Simulation summary

At the DFT-PBEsol level, In2GaBi3 [C222] (-0.8% biaxial strain in the (100) plane) shows a maximum first-shell bond length around indium of 3.792 angstrom and a strain along the (100) plane normal of 0.759 %.
According to DFT-PBE, In3GaP4 [Cm] (-1% biaxial strain in the (100) plane) has a maximum first-shell bond length around indium of 2.585 angstrom and a strain along the (100) plane normal of 0.480 %.
At the DFT-PBE level, orthorhombic lanthanum indium oxide (under biaxial strain of -1% in the (001) plane) shows a maximum first-shell bond length around indium of 2.200 angstrom and a strain along the (001) plane normal of 0.982 %.
At the DFT-PBE level, Y3InGa3AlN8 [Pm] (uniaxial [001] strain of +2%) shows a maximum first-shell bond length around indium of 2.203 angstrom and an avg. transverse strain ε_T of -0.741 %.
According to DFT-PBEsol, ordered In0.8Al0.2As [Cm] (uniaxial [010] strain of -1.5%) has a maximum first-shell bond length around indium of 2.644 angstrom and an avg. transverse strain ε_T of 0.436 %.
According to DFT-PBEsol, ordered Sc0.625Al0.125In0.25N [P2] (under biaxial strain of -2.25% in the (001) plane) has a maximum first-shell bond length around indium of 2.387 angstrom and a strain along the (001) plane normal of 1.078 %.
At the DFT-PBEsol level, LaNiIn2 [Cmmm] shows a maximum first-shell bond length around indium of 2.797 angstrom.
According to DFT-PBEsol, orthorhombic indium(II) sulfide (under 1 GPa pressure) has a maximum first-shell bond length around indium of 2.757 angstrom and a volumetric strain of -3.408 %.
At the DFT-PBE level, CdInAlO4 [Imma] shows a maximum first-shell bond length around indium of 2.212 angstrom.
At the DFT-PBEsol level, Sc2InN3 [C2/m] (uniaxial [001] strain of -0.75%) shows a maximum first-shell bond length around indium of 2.309 angstrom and an avg. transverse strain ε_T of 0.172 %.
At the DFT-PBEsol level, In3GaAl2N6 [Cm] (under biaxial strain of +1.2% in the (001) plane) shows a maximum first-shell bond length around indium of 2.205 angstrom and a strain along the (001) plane normal of -1.021 %.
According to DFT-PBEsol, In2Ga3AlAs6 [Cm] (+1% biaxial strain in the (001) plane) has a maximum first-shell bond length around indium of 2.632 angstrom and a strain along the (001) plane normal of -0.805 %.